Simulation summary

Task: estimate the GLLB-SC result for ordered In0.5Al0.5P0.25As0.75 (Cmm2) (-1.5% biaxial strain in the (001) plane).
Answer: theoretical minimum direct band gap 1.815 eV

Task: estimate the DFT-r2SCAN result for WNi5PtCu5 (Cm).
Answer: shortest Pt–neighbor distance in the first coordination shell 2.557 Å and d_max from Pt to its first coordination shell 2.635 Å

Q: What does DFT-PBEsol give for PtFeCa2O6 (R-3)?
A: The magnetization M is 0.39 μ_B/atom.

Task: estimate the DFT-PBEsol result for Ni9Co2Mn (P4/mmm).
Answer: mean atomic volume 10.6 Å³/atom

Q: What does DFT-HSE06 give for Sn5Au6 (C2/c) (+0.75% biaxial strain in the (001) plane)?
A: The mean atomic volume is 22.6 Å³/atom.

Task: estimate the DFT-r2SCAN result for Al5Mn2Sc (I4/mmm) (+1.6% biaxial strain in the (001) plane, other dimensions held).
Answer: magnetization M 0.00 μ_B/atom

Q: What does evGW0@r2SCAN give for Ag6AsPO8 (R3) (-4.5% biaxial strain in the (10-10) plane) (remark: doubtful: the cells may differ in a second way, such as a distortion that only some of them made, so their differences needn't come from the stated change)?
A: The theoretical E_g is 1.68 eV.

Task: estimate the mBEEF result for MgLu2O4 (Cmce) (remark: doubtful: it includes the strain energy of another functional's geometry).
Answer: ΔH_f -3.39 eV atom⁻¹